First-principles data

Crystal, Symmetry, Case, Method, Remark, Result
CaGeO3, R-3, "neutral Ge-site vacancy, supercell of 40 atoms", HSE06, -, calculated largest gap near EF 3.216 eV; calculated HOMO-LUMO energy gap ΔEHL 0.490 eV; net spin magnetic moment per cell 2.001 μB; maximum spin magnetic moment on a single atom 0.629 μB
A15 W, -, "substitutional Na impurity (14-fold site), 1 of 32 replaced", PET-OMAD-S (machine-learned potential), -, substitutional energy 4.35 eV
Zn2Ge2P3As, C2, -, SevenNet-l3i5+D3(BJ) (machine-learned potential), -, Debye temperature ΘD from the average sound velocity 307.2 K
Ba4TeSe3S4, Cm, -, rev-vdW-DF2, -, formation enthalpy -1.47 eV atom⁻¹
VSn2S5Se, Cm, -, HSE06+D3(BJ), doubtful: it includes the strain energy of another functional's geometry, formation enthalpy -0.63 eV atom⁻¹
Ir2NiCu2Al5, Amm2, -, r2SCAN, -, density of states within about 0.4 eV of the Fermi energy 0.273 states/eV per atom
BiRhBr6, -, "neutral Bi vacancy in a sheet, 32-atom cell", HSE06, -, EA 6.14 eV
Mo2Pd3, I4/mmm, -, r2SCAN-L, -, calculated Eg 0.00 eV
Lu3NiGa2In2Ge, Amm2, -, BEEF-vdW, doubtful: it includes the strain energy of another functional's geometry, formation energy referenced to the P-62m phases of Lu3NiGa2Ge3 and Lu3NiGa2In3 10.60 meV per atom
Mg3Cd2BeS3Te3, Cm, -, PET-OMat-S+D3(BJ) (machine-learned potential), -, V/N 26.1 Å³ per atom
W4Te7S, Pm, -, PET-MAD-S 1.6 (machine-learned potential), doubtful: it includes the strain energy of another functional's geometry, formation enthalpy -0.17 eV atom⁻¹
Co3Si, P6_3/mmc, "Si-site Ru, 1 of 6 replaced", r2SCAN, -, density of states within about 0.4 eV of the Fermi energy 1.165 states/eV per atom
Ta4V2C3, P3m1, "Ta-site Mn (site 3 of 4), 1 of 16 replaced", r2SCAN, -, unit cell dimension a 3.038 Å; lattice parameter c 14.34 Å; average nearest-neighbor distance at the 3-coordinate dopant site 2.098 Å; relative change in mean atomic volume -1.009 %
SrAuBi, F-43m, "neutral antisite Bi on the Au sublattice, 24-atom supercell, referenced to the pure elements", AM05, doubtful: it includes the strain energy of another functional's geometry, formation enthalpy 1.71 eV
ZrTiMoPd(1 1 0) surface, F-43m, 6.8 Å thick film, PBEsol, -, density of states within about 0.2 eV of the Fermi energy 0.999 states/eV per atom
PdNiF6(11-20) surface, R-3, 7.4 Å thick film, HSE06, -, IP 10.20 eV